First-principles data

compound; symmetry; system; theory; remark; result
first transition state in the aqueous oxidation of the Si-Si bond of SiH(OSiH3)(SiH3)-SiH3 (a cluster model of silicon's native oxide) by peracetic acid with HF; -; "3 further explicit waters, etchant at 1 mol/L, its parts already together, multistep oxidation; at this point: Si-O forms and 3 H transfers"; B3LYP-D4/C-PCM; -; "distance between the central Si and the leaving Si 2.353 Å; imaginary frequency (absolute value) 260 cm^-1; forming Si–O bond distance 2.155 Å; angle between the incoming and leaving groups at the reaction center 82 degrees"
wurtzite AlN; P63mc; Ge on Al's site next to O on N's site, charge +1, spin 1/2, about Cs symmetry, nucleus: Al with 1 O at 1.83 Å and 3 N at 1.86 to 1.89 Å, 3.29 Å from the atom with the most spin, mean of 2 alike; HSE06; this charge is never the stable one; "²⁷Al quadrupolar coupling constant 7.59 MHz; asymmetry of the EFG tensor 0.68; Voronoi spin population of the atom 0.005 electrons; integrated s spin density inside the atomic PAW sphere -0.001 electrons; d-orbital spin population in the atom's PAW sphere -0.001 electrons"